| crystal | space group | functional | lowest optical phonon frequency at Γ (imaginary shown as negative) [cm^-1] |
|---|---|---|---|
| TiSiC2 | P63mc | DFT-PBE | 81.84 |